DFT results

| formula | case | theory | remark | Bader charge on Zr in the ground state [e] | Q_Bader of Zr (final state, incl. core-hole charge) [e] |
|---|---|---|---|---|---|
| clean m-ZrO2(-111) | surface Zr atom (bonded to 6 O and H; 1.3 Å below the adsorbate-free surface's top heavy atom) beside intact adsorbed trisilylamine, at a coverage of 0.75/nm² | r2SCAN on r2SCAN+rVV10 geometries | at best metastable, as a reacted form is lower | 2.61 | 2.62 |